With r²SCAN+U, we obtain for Cs<sub>3</sub>PuBr<sub>6</sub> [P2<sub>1</sub>/c, #14] a band centre from the valence band top (filled shells, Br 4p) of -1.85 eV.

With r²SCAN+U, we obtain for KSrPuBr<sub>6</sub> [P-31c, #163] a band centre from the valence band top (filled shells, Br 4p) of -1.94 eV.

With r²SCAN+rVV10, we obtain for Na<sub>2</sub>CdUSe<sub>4</sub> [P2/m, #10] a band centre from the valence band top (filled shells, Se 4p) of -2.64 eV.

Calculations on Cs<sub>3</sub>YbBr<sub>6</sub> [P4<sub>2</sub>/m, #84] with r²SCAN+rVV10 yield a band centre from the valence band top (filled shells, Br 4p) of -0.99 eV.

Calculations on FeGaCl<sub>6</sub> [Cm, #8] with r²SCAN+U+rVV10 yield a band centre from the valence band top (filled shells, Cl 3p) of -1.44 eV.

With r²SCAN+rVV10, we obtain for Rb2SiTeSe2 [C2/m] a band centre from the valence band top (filled shells, Te 5p) of -1.07 eV, an electrons per atom (filled shells, Se 4p) of 4.8 and a band centre from the valence band top (filled shells, Se 4p) of -2.15 eV.

Calculations on Ba<sub>2</sub>Bi<sub>2</sub>S<sub>5</sub> [C2/m, #12] with r²SCAN+rVV10 yield a band centre from the valence band top (filled shells, S 3p) of -2.02 eV.

Calculations on RbCuUSe3 [Cmcm] with r²SCAN+rVV10 yield a band centre from the valence band top (filled shells, U 5f) of -0.69 eV, an electrons per atom (filled shells, Se 4p) of 4.6 and a band centre from the valence band top (filled shells, Se 4p) of -2.88 eV.